Computed values

bare AlN(10-10), B atom (in B2H6; bonded to 3 H, and to N of the surface) of reacted B2H6 (rearranged), coverage 1.08 per nm² / r²SCAN ΔSCF on r²SCAN+rVV10 geometries (remark: its lab check passed, but had no case like this; other products may be lower) / binding energy E<sub>b</sub> of the boron 1s level with respect to the vacuum level of the surface without adsorbates (calibrated to one measured line) 194.89 eV